Crystal & Symmetry & Functional & Harmonic mean of the directional hole effective masses [m₀] \\
\hline
InGaAl6N8 & No. 6 & LDA & 0.880 \\